Formula, Space group, System, Method, Remark, Result
heazlewoodite (Ni₃S₂), -, +1.5% biaxial strain parallel to (0001), MACE-MPA-0 (machine-learned potential), -, E_strained − E_unstrained 3.835 meV atom⁻¹; average in-plane stress (tensile positive) 2.988 GPa
rhombohedral K₂LiOs₂O₆, R3̄, "uniaxially strained by -2.4% along [0001], zero transverse strain", SevenNet-l3i5 (machine-learned potential), -, E_strained − E_unstrained 3.068 meV atom⁻¹; uniaxial tensile stress (negative in compression) -2.954 GPa
W4S7Se, P3m1, +0.8% uniaxial strain along [1-100], PET-OMat-S+D3(BJ) (machine-learned potential), -, E_strained − E_unstrained 0.759 meV atom⁻¹; uniaxial tensile stress (negative in compression) 1.694 GPa
trigonal CdAs₂O₆, P3̄1m, "under biaxial strain of +1.5% in the (0001) plane, other dimensions fixed", PET-MAD-S 1.6+D3(BJ) (machine-learned potential), -, E_strained − E_unstrained 7.459 meV atom⁻¹; average in-plane stress (tensile positive) 7.015 GPa
orthorhombic ZrTaC₂, Pmm2, +0.5% biaxial strain parallel to (010), MACE-MPA-0 (machine-learned potential), -, E_strained − E_unstrained 0.899 meV atom⁻¹; average in-plane stress (tensile positive) 2.267 GPa
fluorite-type CoSi2, Fm-3m, -1.6% biaxial strain in the (001) plane, PET-MAD-S 1.6 (machine-learned potential), -, E_strained − E_unstrained 4.105 meV atom⁻¹; average in-plane stress (tensile positive) -3.127 GPa
ordered Hf₀.₅Zr₀.₅O₂, -, "2D slab, uniaxially strained in-plane by +2%, normal to a shortest lattice vector, remaining dimensions unchanged", DFT-PBEsol, -, E_strained − E_unstrained 5.852 meV atom⁻¹; uniaxial stress (tension positive) 3.247 N/m
trigonal ZrWMo₂N₄, P3̄m1, "under biaxial strain of -1.5% in the (112̄0) plane, other dimensions fixed", DFT-PBE, doubtful, E_strained − E_unstrained 13.11 meV atom⁻¹
orthorhombic ordered Sr₀.₅Ca₀.₅RuO₃, Amm2, -2% axial strain in the [010] direction, MACE-MPA-0 (machine-learned potential), -, E_strained − E_unstrained 3.355 meV atom⁻¹; uniaxial tensile stress (negative in compression) -4.314 GPa
tetragonal CdHfAs₂O₈, I4̄m2, "under biaxial strain of -2.4% in the (001) plane, other dimensions fixed", DFT-PBEsol, doubtful, E_strained − E_unstrained 17.05 meV atom⁻¹
tetragonal LaBi₂O₄Cl, P4/mmm, "[110], [001] shear strain component = +2.25%", PBEsol+D3(BJ), -, E_strained − E_unstrained 0.535 meV atom⁻¹; τ 0.463 GPa
rhombohedral BaNb₃O₆, R3m, -0.5% axial strain in the [0001] direction, PET-OMat-S (machine-learned potential), -, E_strained − E_unstrained 0.256 meV atom⁻¹; uniaxial tensile stress (negative in compression) -1.065 GPa
TaNbO5, Pm, "+2.4% biaxial strain in the (010) plane, other dimensions held", SevenNet-0+D3(BJ) (machine-learned potential), -, E_strained − E_unstrained 21.80 meV atom⁻¹; average in-plane stress (tensile positive) 8.969 GPa
kesterite Cu₂ZnSnSe₄, -, -1% biaxial strain parallel to (001), DFT-PBE, -, E_strained − E_unstrained 1.026 meV atom⁻¹; average in-plane stress (tensile positive) -0.665 GPa
orthorhombic ordered Mg₀.₄Zn₀.₆O, Imm2, "under biaxial strain of +1% in the (010) plane, other dimensions fixed", MACE-MPA-0+D3(BJ) (machine-learned potential), -, E_strained − E_unstrained 2.267 meV atom⁻¹; average in-plane stress (tensile positive) 2.939 GPa
orthorhombic ordered TiSi₀.₇₅Ge₀.₂₅, Cmmm, "[010], [001] shear strain component = +2.4%", PET-MAD-S 1.6 (machine-learned potential), -, E_strained − E_unstrained 0.411 meV atom⁻¹; τ 0.264 GPa
rhombohedral Sb₂Te₃, R3̄m, -1.5% axial strain in the [112̄0] direction, DFT (LDA), -, E_strained − E_unstrained 1.234 meV atom⁻¹; uniaxial tensile stress (negative in compression) -0.849 GPa
orthorhombic LaSO, Cmce, +1.5% axial strain in the [100] direction, MACE-MPA-0 (machine-learned potential), -, E_strained − E_unstrained 1.219 meV atom⁻¹; uniaxial tensile stress (negative in compression) 1.371 GPa
orthorhombic ordered Sn₀.₁₂₅Si₀.₃₇₅Ge₀.₅, Amm2, -3% biaxial strain parallel to (001), DFT-PBE, -, E_strained − E_unstrained 17.44 meV atom⁻¹; average in-plane stress (tensile positive) -4.022 GPa
orthorhombic SrZrO₃, Cmcm, -0.75% biaxial strain parallel to (001), rigid-ion Morse (force field), -, E_strained − E_unstrained 1.602 meV atom⁻¹; average in-plane stress (tensile positive) -2.457 GPa
monoclinic BiNbBr₈, C2/m, -1.5% biaxial strain parallel to (001), DFT (LDA), -, E_strained − E_unstrained 2.208 meV atom⁻¹; average in-plane stress (tensile positive) -0.874 GPa
Ti2CN, P3m1, "+2.4% uniaxial strain along [0001], other dimensions held", PET-OMat-S (machine-learned potential), -, E_strained − E_unstrained 8.094 meV atom⁻¹; uniaxial tensile stress (negative in compression) 10.89 GPa
hexagonal NiCu₉, P6̄m2, -1% axial strain in the [112̄0] direction, EAM (force field), -, E_strained − E_unstrained 0.528 meV atom⁻¹; uniaxial tensile stress (negative in compression) -1.468 GPa
orthorhombic ordered GaP₀.₅As₀.₅, Pmc2₁, +1.2% axial strain in the [010] direction, MACE-MPA-0 (machine-learned potential), -, E_strained − E_unstrained 1.027 meV atom⁻¹; uniaxial tensile stress (negative in compression) 1.232 GPa